Computed values

Zr2Ti2PbSb [I4mm]
functional: DFT-HSE06
formation energy: -0.50 eV atom⁻¹

orthorhombic Mg₂In [Pmmn]
functional: DFT (LDA)
formation energy: -0.10 eV atom⁻¹

triclinic BiTaO₄ (bismuth tantalate) [P1̄]
functional: r²SCAN+D3(BJ)-ATM
remark: doubtful: it includes the strain energy of another functional's geometry
formation energy: -2.44 eV atom⁻¹

tetragonal Sn₃Si₇ [I4̄m2]
functional: vdW-DF-cx
remark: doubtful: it includes the strain energy of another functional's geometry
formation energy: 0.13 eV atom⁻¹